HfTi2Li3 in P4/mmm; N12-SX; net magnetic moment μ 0.36 μB per atom
WMnSrBaO₆ in F4̄3m, No. 216; HSE12s; net magnetic moment μ 0.50 μB per atom